First-principles data

Crystal & System & Functional & Remark & Result \\
\hline
Mo on a grain-boundary Sc site in L12 Al$_{3}$Sc (Σ11 symmetric tilt, plane (113), axis [1-10]) & segregation site: most compressed Sc, boundary area per solute atom = 1.11 nm² & DFT-r2SCAN & not checked against measurements & solute binding energy relative to a substitutional site in bulk Al$_{3}$Sc, negative if bound -0.21 eV \\
Cu_Sc substitutional defect at the Al$_{3}$Sc(111)/Ti(0001) coincidence-lattice interface & in place of scandium at 3.6 Å from the interface, solute coverage of one atom per 0.87 nm², 1 surface cells matched to 4, twisted by 0°, titanium under -1.6% and -1.6% strain & DFT-r2SCAN & not checked against measurements; an idealized interface, with no sites tried inside the Ti & solute binding energy relative to a substitutional site in bulk Al$_{3}$Sc, negative if bound -0.12 eV \\
Al-site Mn at the commensurate Al$_{3}$Sc(111)/TaN(0001) heterointerface, with TaN in the WC structure type and Ta-terminated & one solute atom per 0.87 nm², with TaN strained -1.6% and -1.6% to fit a 1:4 surface-cell match at 0° rotation & DFT-PBEsol & not checked against measurements; an idealized interface, with no sites tried inside the TaN & ΔE$_{seg}$ for the lowest-energy segregation site, bulk Al$_{3}$Sc substitutional reference (negative = attractive) 0.39 eV \\
substitutional Ni on Al sites at the Al$_{3}$Sc(111)/O-terminated α-quartz SiO$_{2}$(0001) coincidence interface & substituting for Al 3.0 Å from the interface plane, one solute atom per 0.87 nm², matched at 3:4 surface cells, rotated by 30°, SiO$_{2}$ strained by 1.7% and 1.7% & DFT-r2SCAN & not checked against measurements; an idealized interface, with no sites tried inside the SiO2; the partner has distorted; a lower structure may exist & solute binding energy relative to a substitutional site in bulk Al$_{3}$Sc, negative if bound -0.17 eV \\
Ru substituting for Sc at the coincidence interface of Al3Sc(111) with Ru(0001) & solute coverage 1 atom per 0.87 nm², 3:13 coincidence cell, 16.1° rotation, Ru strained 2.7% and 2.7% & DFT-PBEsol & not checked against measurements; an idealized interface, with no sites tried inside the Ru & ΔE$_{seg}$ for the lowest-energy segregation site, bulk Al$_{3}$Sc substitutional reference (negative = attractive) -1.28 eV \\